Computed values

When LaCuSn (P6_3/mmc) is calculated with r2SCAN, the total magnetic moment per atom is 0.00 μB/atom.

We ran r2SCAN on MgAl2As2 (R-3m) and found that its total magnetic moment per atom is 0.00 μB/atom.

When Ag3AsS4 (I-42m) is calculated with r2SCAN, the total magnetic moment per atom is 0.00 μB/atom.

When Sc3HfSi8 (Pmm2) is calculated with r2SCAN, the total magnetic moment per atom is 0.00 μB/atom.

We ran r2SCAN on In3S4 (I-43m) and found that its total magnetic moment per atom is 0.00 μB/atom.

When Y3MnAu5 (R-3) is calculated with r2SCAN (remark: the magnetic order is undecided), the total magnetic moment per atom is 0.00 μB/atom.

We ran PBEsol on Hf2Zr8ZnSb5 (I422) and found that its total magnetic moment per atom is 0.00 μB/atom.

When In10Sn6S21 (P1) is calculated with r2SCAN, the total magnetic moment per atom is 0.00 μB/atom.

We ran r²SCAN+U on Ba3BiCr4(PO4)8 (P1) (remark: the magnetic order is undecided) and found that its total magnetic moment per atom is 0.19 μB/atom.

When EuCu (Pnma) is calculated with r²SCAN+rVV10, the total magnetic moment per atom is 3.68 μB/atom.

When Cs3PbSb3 (Cm) is calculated with r²SCAN+rVV10, the total magnetic moment per atom is 0.00 μB/atom.

We ran HSE06+D3 on MoSe2 (P6_3/mmc) and found that its total magnetic moment per atom is 0.00 μB/atom.

We ran r2SCAN on CaIn5O8 (P4332) and found that its total magnetic moment per atom is 0.00 μB/atom.

When Ag2SiTe2Se (Cmc2_1) is calculated with r²SCAN+rVV10, the total magnetic moment per atom is 0.00 μB/atom.

We ran r2SCAN on Zn16Hf7WO32 (C2/m) (remark: the magnetic order is undecided) and found that its total magnetic moment per atom is 0.04 μB/atom.

When KLiSe (P4/nmm) is calculated with r2SCAN, the total magnetic moment per atom is 0.00 μB/atom.

We ran HSE06 on SrCaGe (Pnma) and found that its total magnetic moment per atom is 0.00 μB/atom.

We ran r²SCAN+rVV10 on TiB (Cmcm) and found that its total magnetic moment per atom is 0.00 μB/atom.

When KSrBi2 (C2/m) is calculated with r2SCAN, the total magnetic moment per atom is 0.00 μB/atom.

When Tc3Pd (P6_3/mmc) is calculated with r2SCAN, the total magnetic moment per atom is 0.00 μB/atom.

When Rb2AgTaS4 (Fddd) is calculated with r2SCAN, the total magnetic moment per atom is 0.00 μB/atom.

When BaGe2O5 (Cmce) is calculated with r²SCAN+rVV10, the total magnetic moment per atom is 0.00 μB/atom.

We ran r²SCAN+rVV10 on SrCu3As2 (P-3m1) and found that its total magnetic moment per atom is 0.00 μB/atom.

When RuNbO4 (Cmmm) is calculated with r2SCAN (remark: the magnetic order is undecided), the total magnetic moment per atom is 0.20 μB/atom.

We ran r2SCAN on Pr5Pb2Bi2 (Cmce) (remark: 4f moments left out; the magnetic order is undecided) and found that its total magnetic moment per atom is 0.09 μB/atom.

We ran HSE06 on CaNbO4 (P-1) and found that its total magnetic moment per atom is 0.00 μB/atom.

We ran r2SCAN on Lu7Y8WO20(O2)6 (P1) (remark: the magnetic order is undecided) and found that its total magnetic moment per atom is 0.02 μB/atom.

When TiS2 (R-3m) is calculated with rev-vdW-DF2, the total magnetic moment per atom is 0.00 μB/atom.

When YAg8Al7O16 (P-3m1) is calculated with r²SCANh, the total magnetic moment per atom is 0.00 μB/atom.

When pyrochlore Lu2Ge2O7 is calculated with r²SCAN+rVV10, the total magnetic moment per atom is 0.00 μB/atom.

When Cu12NbO4(PO4)3 (P3m1) is calculated with r²SCANh, the total magnetic moment per atom is 0.00 μB/atom.

When Rb4SBr2 (I4_1/amd) is calculated with r²SCAN+rVV10, the total magnetic moment per atom is 0.00 μB/atom.